{"formula": "H-covered Ge(001)-2×1", "case": "reaction GeH3SiH3(g) + H* → GeH3* + SiH4(g) (exchange with a surface group; the two bonds swap partners) at a surface Sn atom next to Ge, 2.56 nm² cell", "xc": "transition-state theory on ωB97M-V//r2SCAN+rVV10", "remark": "not checked against measurements", "log10 of the rate in s⁻¹ per unoccupied site for gas-phase reactant at 1 Torr crossing the barrier at 300 °C": -12.9, "log10 of the rate in s⁻¹ per unoccupied site for gas-phase reactant at 1 Torr crossing the barrier at 400 °C": -10.7, "log10 of the rate in s⁻¹ per unoccupied site for gas-phase reactant at 1 Torr crossing the barrier at 500 °C": -9.0, "lg(k/s⁻¹), adsorbed state → TS, at 300 °C": -5.5, "lg(k/s⁻¹), adsorbed state → TS, at 400 °C": -2.8, "lg(k/s⁻¹), adsorbed state → TS, at 500 °C": -0.7}
{"formula": "SiO2(101) surface (α-cristobalite) bearing 4.9 OH/nm² as single silanols", "case": "reaction O-Mn(EtCp)* + H2S → O-Mn(SH)* + EtCpH (co-reactant's ligand exchange; following O-H* + Mn(EtCp)2 → O-Mn(EtCp)* + EtCpH; the grafted Mn is bonded to one O and one OH of the surface), 1.63 nm² surface cell", "xc": "transition-state theory on HSE06-D3(BJ)//r2SCAN+rVV10", "remark": "r2SCAN+rVV10 missed its lab check on barriers; the products lie above the transition state", "log10 of the rate in s⁻¹ per unoccupied site for gas-phase reactant at 1 Torr crossing the barrier at 100 °C": 2.6, "log10 of the rate in s⁻¹ per unoccupied site for gas-phase reactant at 1 Torr crossing the barrier at 200 °C": 2.5, "log10 of the rate in s⁻¹ per unoccupied site for gas-phase reactant at 1 Torr crossing the barrier at 300 °C": 2.5, "log10 of the rate in s⁻¹ per unoccupied site for gas-phase reactant at 1 Torr crossing the barrier at 400 °C": 2.5, "lg(k/s⁻¹), adsorbed state → TS, at 100 °C": 5.8, "lg(k/s⁻¹), adsorbed state → TS, at 200 °C": 7.1}
{"formula": "clean GaAs(001)-β2(2×4)", "case": "reaction CCl4(g) → CCl3* + Cl* (dissociative adsorption; CCl3 goes to the As atom and Cl to the Ga atom) at a threefold atom at the trench's edge and the dimer atom that it bears (bare Ga and bare As), 2.55 nm² cell", "xc": "transition-state theory on RPBE//r2SCAN+rVV10", "remark": "r2SCAN+rVV10 missed its lab check on barriers; a carrier lies partly on the slab's underside; a spin crossing wasn't calculated; a structure isn't fully relaxed; its electronic state is in doubt; the path was followed in a higher electronic state", "log10 of the rate in s⁻¹ per unoccupied site for gas-phase reactant at 1 Torr crossing the barrier at 400 °C": -3.7, "log10 of the rate in s⁻¹ per unoccupied site for gas-phase reactant at 1 Torr crossing the barrier at 550 °C": -2.5, "log10 of the rate in s⁻¹ per unoccupied site for gas-phase reactant at 1 Torr crossing the barrier at 700 °C": -1.7}
{"formula": "bare tetragonal W2N(001), of the β-Mo2N type", "case": "etch step *W + *NH2 + HF(g) → *W-F + NH3(g) (HF turning NH2 into NH3; once the site has reacted with 2 HF), 1.46 nm² surface cell", "xc": "transition-state theory on rev-vdW-DF2//r2SCAN+rVV10", "remark": "not checked against measurements; its electronic state is in doubt; the products lie above the transition state; the surface is metastable, as it has a lower form", "base-10 logarithm of the forward rate per unoccupied site in s⁻¹, from the gas at 1 Torr, 250 °C": 3.2, "base-10 logarithm of the forward rate per unoccupied site in s⁻¹, from the gas at 1 Torr, 600 °C": 3.0, "log10 of the rate coefficient in s⁻¹ for crossing the activation barrier from the adsorbed state, 25 °C": 2.3, "log10 of the rate coefficient in s⁻¹ for crossing the activation barrier from the adsorbed state, 250 °C": 7.1, "log10 of the rate coefficient in s⁻¹ for crossing the activation barrier from the adsorbed state, 600 °C": 9.7}